DFT results

Zr2Al3 (Fdd2), (111) slab by r2SCAN → surface energy 1.9 J/m²
FePt5 (Cmmm), (151) slab by r2SCAN → surface energy 2.0 J/m²
ScMnSi (P-62m) by r2SCAN → largest atomic moment 3.38 μB, magnetisation 0.00 T, size of the spin polarisation at Fermi level 0.00 %, lead of parallel spins over the best other order -71 meV per magnetic atom
anti-Ruddlesden–Popper Ca4As2O (I4/mmm), light: lamp, lifetime: 1, gap: HSE06, bands: semilocal, shift: -0.13 by HSE06, with r2SCAN's spin-orbit correction and a shift set by hand (remark: with an input set by hand) → theoretical band gap in the cell 1.73 eV
Ba10GdY4Cu15O35 (Pmmm) by r2SCAN → largest atomic moment 6.88 μB, magnetisation 0.00 T, size of the spin polarisation at Fermi level 0.00 %, lead of parallel spins over the best other order -246 meV per magnetic atom
Y3TcO7 (Amm2) by HSE06 → theoretical band gap 1.9 eV
LuV2O6 (P-1) by r2SCAN+U → bulk modulus 110 GPa
ZrNi3Ga2 (P63/mmc) by r2SCAN → shear modulus 73 GPa, Young's modulus 191 GPa
CoSeS (P2_13) by derived from the RPA on formation and cohesion (on r2SCAN's orbitals) → heat of formation per weight by the RPA 0.591 kJ/g
AgMnF6 (P-1), (010) surface by r2SCAN → surface energy 0.2 J/m²
Rb6Au2Se (Immm), (015) slab by r2SCAN+rVV10 → work function 1.8 eV
TaVO5 (Pnma) by r2SCAN → bulk modulus 124 GPa
Sc6Ni2Rh (Immm), (100) slab, no spin by r2SCAN → work function 2.9 eV
TiP-type HfAs (P6_3/mmc), (10-11) slab by r2SCAN+rVV10 → surface energy 1.6 J/m²
MnSiB (P2_1/m), (100) slab by r2SCAN → work function 3.8 eV
HoFeAl5 (P4/mmm), (112) slab by r2SCAN → work function 4.2 eV